| compound | space group | case | functional | remark | net magnetic moment μ [Bohr magnetons per atom] |
|---|---|---|---|---|---|
| MnFeTe2 | - | ultrathin sheet, +2% in-plane uniaxial strain perpendicular to the shortest lattice vector | PW91 | - | 0.95 |
| VSnSe2S2 | P3m1 | - | r2SCAN | - | 0.17 |
| CsCl-type CoSi | Pm-3m | - | TPSS | - | 0.33 |
| Sr4Fe2In2O9 | Fmmm | - | PBE+U | - | 0.00 |
| ZnMnO2 | C2/m | - | PBE+U | - | 0.00 |
| VSSe | - | ultrathin sheet | LDA | - | 0.00 |
| CoAuAl | Pm | at a pressure of 2.5 GPa | LDA | - | 0.24 |
| MoSn2Se6 | C2/m | at the lattice parameters of MoSn2S6 | HSE06 | - | 0.18 |
| rhombohedral Cr2Se3 | R-3 | -1.2% biaxial strain in the (0001) plane | WC | - | 1.20 |
| BaScMnO4 | Pnma | - | PBE+U | - | 0.00 |
| Mn2PdZn | P4/mmm | -1.2% biaxial strain parallel to (001) | PBEsol | not the ground state | 1.93 |
| copper iron diselenide | P3m1 | - | LDA | - | 0.88 |
| NiPt6Ge | P4/mmm | - | PBE | - | 0.00 |
| Y11Ni4In9 | Cmmm | - | PBE | - | 0.00 |
| CoRu3Ni2Si3 | I-4m2 | - | AM05 | - | 0.20 |
| BaMn2F7 | C2/c | - | PBE+U | - | 0.90 |